DFT results

At the HSE level, the U-Ag-Ga compound UAgGa in P6_3/mmc (remark: doubtful: it includes the strain energy of another functional's geometry) shows an E_f of -0.29 eV atom⁻¹.
According to RPA@r²SCAN, BeAl2SiN4 in I-42m has an E_f of -1.43 eV atom⁻¹.
At the BEEF-vdW level, the Rh-Sn compound RhSn2 in Fddd (remark: doubtful: it includes the strain energy of another functional's geometry) shows an E_f of -0.31 eV atom⁻¹.
According to GAM, ordered MgSe0.75S0.25 in P-43m has an E_f of -0.87 eV atom⁻¹.